DFT-r2SCAN predicts that rhombohedral Hf$_2$MnCo$_3$ (#166) has a total magnetic moment per atom of 0.9 Bohr magnetons per atom.